Calculated properties

Task: estimate the HSE06-D3(BJ) on r²SCAN+rVV10 geometries result for one Se atom on free-standing graphene with a six-atom hole (one ring) whose 6 rim atoms are replaced by O (remark: barely checked against measurements).
Answer: energy required to remove the atom from its most stable site to the free-atom state 1.16 eV

Task: estimate the r²SCAN-D4//ωB97X-D3(BJ) result for the gas-phase dissociative electron attachment e⁻ + Mn(CF3)(CO)4 → Mn(CO)4 + CF3⁻ (remark: not checked against measurements; a ground state's spin is unsure).
Answer: thermodynamic threshold energy at 0 K 1.09 eV

Task: estimate the r²SCAN+rVV10 result for the reaction 1/2 O2(g) → O(surface) on diamond(100)-(2×1), with one H on each dimer atom, after adsorbing 1.0 O per nm² (1.01 nm² cell) (remark: this method missed its lab check on metals; a rebuilt layer, which a real surface needn't reach).
Answer: average reaction energy from zero to this coverage -1.76 eV

Q: What does PBEsol on r²SCAN geometries give for platinum diffusing by the vacancy mechanism in V2AlC (vanadium aluminum carbide) in #194 (on Al's site, paired with a vacancy of Al) (remark: not checked against measurements)?
A: The solute–vacancy binding energy (positive = attractive) is -0.02 eV.

Q: What does CCSD(T)//ωB97X-D3(BJ) give for the gas-phase dissociative ionization e⁻ + Ti(vinyl)4 → Ti(vinyl)3⁺ + C2H3 + 2 e⁻ (remark: not checked against measurements)?
A: The thermodynamic threshold energy at 0 K is 8.85 eV.

Q: What does RPBE//r²SCAN+rVV10 give for the reaction Cr(HCOO)2* + HCOOH(g) → Cr(HCOO)3* + H* (on O) at a top Cr atom (originally bonded to 5 O) on bare Cr2O3(01-12) surface (1.32 nm² cell) (remark: not checked against measurements; a state may be metastable; the last uptake includes an O atom's return to its site)?
A: The ligand-uptake reaction energy is -0.97 eV.

Task: estimate the PBE0-D3(BJ)//ωB97X-D3(BJ) result for gaseous SbH(tBu)2 (name: bis(tert-butyl)hydridoantimony) (remark: not checked against measurements).
Answer: ionisation energy (vertical) 7.86 eV and IP_ad 7.39 eV

Task: estimate the PBEsol ΔSCF on r²SCAN geometries result for Au on Al's site in wurtzite AlN in P63mc (charge -2, atom: N with 3 Al at 1.81 Å and 1 Au at 2.29 Å, 2.3 Å from the defect) (remark: such values missed their lab check).
Answer: N 1s core-level binding energy shift from the defect-free crystal -1.91 eV

Task: estimate the optB88-vdW//rev-vdW-DF2 result for the decomposition of surface-bound CH3CH(CH3)NCHCH to surface-bound CH3CH(CH3)N and C2H2 on aluminum-terminated Ni2Al3(10-11) (remark: not checked against measurements).
Answer: reaction energy E_rxn, non-interacting separate adsorbates -0.60 eV

Task: estimate the PBEsol result for silicon atoms randomly occupying aluminum lattice sites in AlIr in #221 (6.1 per 100 lattice sites, or 12% of the Al sites) (remark: a cell changed shape, which a film might not allow).
Answer: shortest Si–Si distance 2.99 angstrom, closest Si···Al contact 2.87 angstrom, closest Si···Ir contact 2.47 angstrom, shortest Al–Al distance 2.79 angstrom, closest Al···Ir contact 2.51 angstrom and shortest Ir–Ir distance 2.80 angstrom

Task: estimate the harmonic transition-state theory on rev-vdW-DF2 result for the reaction TiCpCl3* → TiCl3* + (Cp)* on Si-terminated C54-TiSi2(111) precovered with 8.8 Si per nm² (1.36 nm² cell) (remark: this method missed its lab check on clean surfaces' barriers; may be too fast, as any rise to the separated fragments isn't counted).
Answer: log10 of the rate constant of the forward reaction in s⁻¹ at 200 °C -3.9, log10 of the rate constant of the forward reaction in s⁻¹ at 300 °C -1.1, log10 of the rate constant of the forward reaction in s⁻¹ at 400 °C 0.9 and log10 of the reactive sticking probability at 300 °C -13.6

Q: What does r²SCAN+rVV10//rev-vdW-DF2 give for Al(N(CH3)2)2Cp adsorbed on Al/Cu-terminated θ-CuAl2(101) (remark: the same calculation in rev-vdW-DF2 missed its lab check; the surface itself rearranges)?
A: The ΔEf (reference: Al(N(CH3)2)2Cp gas) is -2.67 eV and the E_form using solid Al and CH4, NH3 and H2 gases as references is 7.78 eV.

Task: estimate the HSE06 ΔSCF on r²SCAN geometries result for an O atom (neighbours Ga at 1.93 Å (which has 4 O), Ga at 1.95 Å (5 O), Ga at 1.95 Å (3 O), Zn at 2.37 Å (6 O); 2.67 Å from the defect) at an O vacancy (charge 0; the missing O was bonded to 3 Ga; nearest metals Ga at 1.5 Å, Ga at 1.6 Å, Ga at 2.8 Å, Ga at 3.1 Å and Ga at 3.7 Å) in amorphous Ga-Zn oxide (Ga:Zn = 5:1) (remark: not checked against measurements; a learned potential made the glass).
Answer: O 1s XPS binding energy shift vs. the mean over O atoms in the defect-free film 0.20 eV

Task: estimate the HSE06 result for N on O's site with added H near the interface of amorphous Al2O3 on β-Ga2O3(-201) (1.1 Å into the β-Ga2O3 from interface 1) (remark: one site in one model; a metastable level; the passivant doesn't stay bonded at the defect; its depth differs with its charge; this method missed its lab check).
Answer: E(+1/0) − EV(β-Ga2O3) 1.10 eV

Q: What does DD-r²SCAN give for the aluminum-hydrogen pair (Al_Zr–H_i) in HfZrO4 (HZO) in #7 (net spin 1 μB at charge -1 and 0 μB at charge -2, in a metastable form at charge -2) (remark: one charge is never the lowest (negative U); the host itself traps this carrier about as well)?
A: The (-1/-2) level relative to the valence band maximum is 5.96 eV and the (-1/-2) level's depth below the conduction band minimum is 0.37 eV.

Q: What does transition-state theory on PBEsol give for a single In atom adsorbed at a close-packed step of Nb(110) (remark: the same calculation in r2SCAN+rVV10 missed its lab check on barriers; only a scale, as the barrier is under 3 kT)?
A: The intralayer hop rate per path on the terrace, 250 °C is 7.3e+10 s⁻¹ and the intralayer hop rate per path on the terrace, 400 °C is 1.3e+11 s⁻¹.

Task: estimate the PBEsol + non-self-consistent spin-orbit coupling on rescaled r²SCAN geometries result for a free-standing 1.46 nm thick (110) film of OsSi in Pm-3m (7 atomic layers, 300 K, current along [001]) (remark: not checked against measurements).
Answer: Sharvin conductance per unit width with EF shifted by -0.2 eV 12.5 G₀/nm, Sharvin conductance per unit width with EF shifted by -0.1 eV 12.4 G₀/nm, Sharvin conductance per unit width with EF shifted by +0.1 eV 10.2 G₀/nm and Sharvin conductance per unit width with EF shifted by +0.2 eV 10.1 G₀/nm

Task: estimate the LAK on r²SCAN geometries result for a Zn atom (bonded to 4 O; 2.44 Å from the defect) at interstitial H (charge -1; as H on metal; nearest metals Zn at 1.6 Å, Zn at 2.0 Å, Zn at 2.4 Å, Ga at 2.5 Å and Ga at 2.9 Å) in amorphous gallium zinc oxide with an atomic Ga:Zn ratio of 1:2 (remark: such values missed their lab check; a learned potential made the glass; usually not the lowest form at this charge; includes a lasting rearrangement of the glass).
Answer: nuclear quadrupole coupling constant C_Q of ⁶⁷Zn 20.2 MHz

Q: What does r²SCAN on r²SCAN+rVV10 geometries give for a C atom (in a molecule with no bond to the surface; bonded to H, 2 C and Hf; one of 10 alike) of intact adsorbed HfCp2Me2 on amorphous Al2O3 with 7.2 OH per nm² (coverage 0.90 per nm²) (remark: one small patch, and a learned potential made the glass; the surface is metastable, as it has a lower form)?
A: The Bader charge on C in the ground state is -0.26 e, the net Bader charge of the core-ionized carbon atom, core-hole charge included is -1.29 e, the adsorbate's uptake of Bader electrons in response to core ionisation (overstates the charge transfer) is 0.06 and the range of initial-state C 1s core-level shifts among like atoms (max − min) is 0.22 eV.

Q: What does LAK on r²SCAN geometries give for a Ga atom (neighbours O at 1.81, 1.87, 1.88 and 1.93 Å; nearest metal Ga at 2.99 Å; 4.33 Å from the defect) at an O vacancy holding one H (charge 0; as H on metal; the missing O was bonded to 3 Ga; nearest metals Ga at 1.5 Å, Ga at 1.7 Å, Ga at 2.7 Å, Ga at 2.8 Å and Ga at 3.4 Å) in amorphous Ga2O3 (remark: a learned potential made the glass; this form is never the stable one in HSE06)?
A: The atomic s spin population ρs in the PAW sphere is 0.004 electrons, the p-projected spin density integrated over the atomic PAW sphere is 0.004 electrons and the net spin of d character in the atom's projector augmented-wave sphere is 0.001 electrons.

Q: What does G0W0@ωB97X-D3(BJ)//ωB97X-D3(BJ) give for gaseous CH3C≡CH (name: propyne) (remark: not checked against measurements)?
A: The binding energy of occupied level 5, counted from the highest, with levels of like energy grouped is 23.0 eV and the binding energy of occupied level 6, counted from the highest, with levels of like energy grouped is 25.1 eV.

Q: What does HSE06-D3(BJ)//r²SCAN+rVV10 give for the etch step CHF3(g) → CF2 (near the surface, with no covalent bond to it) + F (on 1 Ti) + H (on 1 O), with the surface's Ti-O parted (CHF3 breaking its C-F bond) on pristine (001) facet of anatase TiO2 (1.28 nm² cell) (remark: not checked against measurements; a higher saddle may lie on the way; other bonds change too; the saddle covers only a later part of the step; the surface is metastable, as it has a lower form)?
A: The intrinsic activation energy (relative to the adsorbed reactant) is 0.71 eV, the transition-state energy relative to the separated reactants is 0.16 eV and the overall activation barrier (maximum energy increase from any state to a subsequent one) is 0.71 eV.

Task: estimate the PBEsol result for Pd in Fm-3m (in tension along [111], other stresses relaxed).
Answer: σ_true at 1% tensile strain 1.94 GPa, σ_true at 2.5% tensile strain 4.75 GPa, σ_true at 5% tensile strain 9.17 GPa and σ_true at 7.5% tensile strain 13.3 GPa

Task: estimate the r²SCAN on HSE06 geometries result for Au on Si's site next to Se on Si's site in diamond cubic Si in Fd-3m (charge +2, spin 1/2, about Cs symmetry, nucleus: Se with 3 Si at 2.43 Å and 1 Au at 2.71 Å, part of the defect, 4.18 Å from the atom with the most spin) (remark: the isotropic part lacks core polarization; in a test radical the isotropic part was over 25% off the all-electron value).
Answer: A_iso(⁷⁷Se) -6.18 MHz and ⁷⁷Se dipolar hyperfine constant T (A∥ = A_iso + 2T) 3.14 MHz

Task: estimate the PBEsol on HSE06 geometries result for the scandium-titanium pair (Sc_Mg–Ti_Mg) in MgO (magnesium oxide) (charge +1, spin 1, about C2v symmetry, nucleus: Sc with 6 O at 2.10 to 2.13 Å, part of the defect, 2.88 Å from the atom with the most spin) (remark: not checked against measurements).
Answer: ⁴⁵Sc quadrupolar coupling constant CQ -1.69 MHz

Task: estimate the RPBE//rev-vdW-DF2 result for CH3C(CH2)CH2 adsorbed on Al/Ru-terminated RuAl(110) (remark: the same calculation in rev-vdW-DF2 missed its lab check).
Answer: formation energy referenced to gas-phase CH4 and H2 3.68 eV

Task: estimate the r²SCAN result for the vacancy-hydrogen pair (Vac_O–H_i) in monoclinic hafnium oxide in #14 (on the O site with 3 Hf neighbours at a mean 2.08 Å, net spin 0 μB at charge +3 and 1 μB at charge +2) (remark: one charge is never the lowest (negative U); the pair isn't bound at some charges; the host also self-traps holes; such values missed their lab check).
Answer: photoluminescence linewidth at 0 K for recombination of a valence-band hole with the defect in charge state +2 0.50 eV

Task: estimate the ωB97M-V/SMD//B3LYP-D4 result for the aqueous cleavage of the Si-Si bond of SiH-Si at a corner of a ten-atom cage cut from silicon and capped with H, as on a (111) face (a cluster model of silicon) by water (helped by H3PO4) (3 further explicit waters, etchant at 1 mol/L, associative path) (remark: this method missed its lab check; the change with temperature is unreliable).
Answer: Δ‡G at 80 °C (greatest increase from the reactants or any preceding local minimum) 168.6 kJ mol⁻¹, base-10 logarithm of the per-bond Eyring rate in s⁻¹ at 80 °C and an etchant concentration of 1 mol L⁻¹ -12.1, Δ‡G at 160 °C (greatest increase from the reactants or any preceding local minimum) 183.3 kJ mol⁻¹ and base-10 logarithm of the per-bond Eyring rate in s⁻¹ at 160 °C and an etchant concentration of 1 mol L⁻¹ -9.1

Q: What does HSE06-D3(BJ)//r²SCAN+rVV10 give for a neutral Se atom on As's site in adsorbate-free AlAs(110) (1.36 nm² cell) (remark: r2SCAN+rVV10 missed its lab check; its electronic state is in doubt; may include the trapping of the dopant's carrier)?
A: The ΔE_seg(L6→L1, the top layer), negative for favourable segregation is -0.86 eV, the E_seg (layer 6 → layer 2), negative if favorable is -0.05 eV, the ΔE_seg(L6→L3), negative for favourable segregation is -0.33 eV and the fourth-layer segregation energy, referenced to the sixth layer, negative if favourable is -0.24 eV.

Task: estimate the rev-vdW-DF2 result for MoBr4* dissociation to MoBr3* + Br* on C2H5/Mo(110) with 3.6 C2H5 species/nm² (1.12 nm² cell) (remark: this method missed its lab check on clean surfaces' barriers; the saddle has no imaginary mode on a rigid slab; an earlier saddle may be higher; further bonds break past the saddle).
Answer: transition-state energy relative to the gas-phase reactant -4.64 eV

Q: What does r²SCAN give for an O vacancy near the SiO2/4H-SiC(1-100) interface (0.4 Å into the amorphous SiO2 from interface 1, at a site bonded to 2 Si) (remark: one site in one model; the same calculation in HSE06 missed its lab check)?
A: The U_eff = E(q+1) + E(q−1) − 2E(q) at q = +1 is -0.38 eV.

Q: What does r²SCAN+rVV10 give for Y-doped polar orthorhombic HfO2 (Pca2₁) with Y on 6.25% of cation sites and charge-compensating vacancies on 1.56% of O sites (clamped to the polar phase's (001) plane at 0% biaxial strain, in its own lowest orientation, one quasi-random Hf30Y2O63 cell)?
A: The V/N_cation is 33.49 Å^3 and the mean of the two in-plane normal stresses (positive in tension) is 0.1 GPa.